{"formula": "CoNiCu3", "sg": "R3m", "case": "(11-20) surface plane, film thickness 7.4 Å", "xc": "HISS", "calculated bandgap [eV]": 0.00}
{"formula": "Mn3GeC", "sg": "R-3m", "case": "substitutional lead on the germanium site, 1 in every 7 substituted", "xc": "DFT (LDA)", "remark": "doubtful: it includes the strain energy of another functional's geometry", "ΔE_sub [eV]": 0.61}
{"formula": "Ti2Ni2Sn", "sg": "P42/mnm", "case": "(100) surface, 13.5 Å film", "xc": "DFT-r2SCAN", "D(E) averaged from about 0.2 eV below to about 0.2 eV above E_F [states/eV per atom]": 0.654}
{"formula": "Cs2IrF6", "sg": "Fm-3m", "case": "neutral F interstitial, 36-atom cell", "xc": "DFT (LDA)", "D(E) averaged from about 0.4 eV below to about 0.4 eV above E_F [states/eV per atom]": 0.598, "spin polarization ratio near the Fermi energy [%]": -52.38, "net spin magnetization integrated over the cell [Bohr magnetons]": 4.995, "largest local magnetic moment (spin contribution) [Bohr magnetons]": 0.782}